Calculated properties

crystal, symmetry, method, remark, directionally averaged hole effective mass (harmonic mean) [m₀]
InAlS₃, #12, HSE06+D3(BJ), doubtful, 1.380